DFT results

Calculations on LiFeF6 (space group R-3) with HSE06 (remark: doubtful) yield a hole mass (harmonic mean over directions) of 8.874 m_e.
With PBEsol, we obtain for YAgSSe (space group P2_1) (at 8 GPa) a hole mass (harmonic mean over directions) of 0.394 m_e.
With LDA, we obtain for PdO2F2 (space group P-1) (+2.4% biaxial strain in the (100) plane, other dimensions held) a hole mass (harmonic mean over directions) of 3.050 m_e.
With r2SCAN, we obtain for Fr2AsOF5 (space group I4mm) (-0.8% uniaxial strain along [110]) (remark: doubtful) a hole mass (harmonic mean over directions) of 2.800 m_e.
Calculations on Mg3Sn2S3Te2 (space group R3m) with PBEsol yield a hole mass (harmonic mean over directions) of 0.399 m_e.
With PBEsol, we obtain for NaCdI3 (space group R-3) (-1% biaxial strain in the (0001) plane) a hole mass (harmonic mean over directions) of 0.902 m_e, an energy relative to the unstrained cell of 0.767 meV/atom and a mean in-plane stress, positive in tension of -0.289 GPa.
Calculations on pyrite-type SiN2 (+2.4% uniaxial strain along [001], other dimensions held) with r2SCAN+rVV10 (remark: doubtful) yield a hole mass (harmonic mean over directions) of 0.697 m_e.
Calculations on K2NaLaF6 (space group P4/mbm) with r2SCAN (remark: doubtful) yield a hole mass (harmonic mean over directions) of 4.007 m_e.
Calculations on K2MoOCl5 (space group I4mm) (-2% uniaxial strain along [100]) with r2SCAN yield a hole mass (harmonic mean over directions) of 2.066 m_e, a largest spin moment on one atom of 0.877 μB, an energy relative to the unstrained cell of 0.868 meV/atom and a uniaxial stress, positive in tension of -0.486 GPa.
With PBEsol, we obtain for Y2ScAlN4 (space group Cmmm) a hole mass (harmonic mean over directions) of 0.304 m_e, a shear modulus (Hill average) of 120.3 GPa, a Young's modulus (Hill average) of 294.8 GPa, a Poisson's ratio (Hill average) of 0.226 and a longitudinal speed of sound in a polycrystal of 8.144 km/s.
With TASK, we obtain for Ca3MgZn2N2As2 (space group Pm) a hole mass (harmonic mean over directions) of 0.275 m_e.
Calculations on C2N2S2Se (space group Pnma) (at 1 GPa) with r2SCAN+D4 yield a hole mass (harmonic mean over directions) of 1.980 m_e.
Calculations on potassium aluminate (space group Pbca) (+0.8% biaxial strain in the (001) plane) with PBEsol (remark: doubtful) yield a hole mass (harmonic mean over directions) of 4.230 m_e.
With PBEsol+D3, we obtain for MgHgTe2 (space group Pmn21) (+1.5% uniaxial strain along [010], other dimensions held) a hole mass (harmonic mean over directions) of 0.180 m_e.
Calculations on Sn2Ta2O7 (space group C2/m) with r2SCAN yield a hole mass (harmonic mean over directions) of 0.889 m_e.
Calculations on lithium cyanide (space group Pnma) with r2SCAN (remark: doubtful: it relaxed to a cell whose proportions differ from the given one's by over 8%) yield a hole mass (harmonic mean over directions) of 6.592 m_e.
Calculations on PbCd2S3 (space group P3m1) with GLLB-SC yield a hole mass (harmonic mean over directions) of 0.950 m_e.
With HLE17, we obtain for PtGeO (space group Pca21) a hole mass (harmonic mean over directions) of 1.139 m_e.
With HSE06, we obtain for MgB2O4 (space group I4/m) (remark: doubtful) a hole mass (harmonic mean over directions) of 3.657 m_e.
Calculations on K7Ag5Sb4O16 (space group P2) with r2SCAN (remark: doubtful) yield a hole mass (harmonic mean over directions) of 2.321 m_e.
With PBEsol, we obtain for Li4HF3 (space group Pm-3m) (-1.5% uniaxial strain along [111]) a hole mass (harmonic mean over directions) of 1.930 m_e, an energy relative to the unstrained cell of 0.759 meV/atom and a uniaxial stress, positive in tension of -1.987 GPa.
Calculations on Ge2ZnO2Cl2 (space group C2/m) with r2SCAN yield a hole mass (harmonic mean over directions) of 1.766 m_e.
With r2SCAN+D4, we obtain for C2N2Se3 (space group Pnma) (at 2 GPa) (remark: doubtful) a hole mass (harmonic mean over directions) of 1.181 m_e.
Calculations on carbon (space group C2/m) with vdW-DF2 yield a hole mass (harmonic mean over directions) of 0.562 m_e. As measured, C (diamond, Fd-3m) has a hole mass of 1.1 m_e (single crystal, effective mass from Hall data, natural p-type, Hall measurements).
Calculations on C10H5ClF2As2OS (space group P-1) with LDA yield a hole mass (harmonic mean over directions) of 2.992 m_e.
With AM05, we obtain for Ca2CN2H2 (space group P-3m1) (on the lattice of Sr2CN2H2) a hole mass (harmonic mean over directions) of 1.397 m_e, a shear modulus (Hill average) of 19.21 GPa, a Young's modulus (Hill average) of 45.39 GPa, an elastic constant C11 of 45.05 GPa and an elastic constant C12 of 8.46 GPa.
With PBEsol, we obtain for Cd5BeS3Se3 (space group P3m1) a hole mass (harmonic mean over directions) of 0.311 m_e.
Calculations on gallium(III) sulfide (space group Cm) (+1.6% uniaxial strain along [001]) with LMBJ (remark: doubtful) yield a hole mass (harmonic mean over directions) of 1.371 m_e.
With r2SCAN+D3(BJ), we obtain for C3H3BrO2 (space group Cmc2_1) (at 3 GPa) a hole mass (harmonic mean over directions) of 2.916 m_e and a median energy of the optical transitions of 8.630 eV.
With WC, we obtain for t-zirconia (remark: doubtful) a hole mass (harmonic mean over directions) of 1.566 m_e.
With vdW-DF-C09, we obtain for In2Ga2SSe3 (space group Pm) (-1.2% biaxial strain in the (001) plane) a hole mass (harmonic mean over directions) of 0.318 m_e.
With PBEsol, we obtain for Ga3AlP2SbAs (space group P1) (at 1 GPa) (remark: doubtful: the gap is so narrow that the bands may be inverted) a hole mass (harmonic mean over directions) of 0.143 m_e.